formula & case & functional & C-Mg distance at the transition state (a bond that the reaction forms) [Å] & Si-F distance at the transition state (a bond that the reaction forms) [Å] & Si-C distance at the transition state (a bond that the reaction breaks) [Å] & F-Mg distance at the transition state (a bond that the reaction breaks, shorter of two) [Å] & F-Mg distance at the transition state (a bond that the reaction breaks, longer of two) [Å] & lower bound on the transition state's imaginary frequency [cm-1] \\
\hline
MgF2(110) & ligand transfer F* + Si(CH3)4 → CH3* + SiF(CH3)3, which hands CH3 to a top Mg atom (originally bonded to 5 F), 1.58 nm² cell & r2SCAN+rVV10 & 2.27 & 1.93 & 2.48 & 2.07 & 2.07 & 346 \\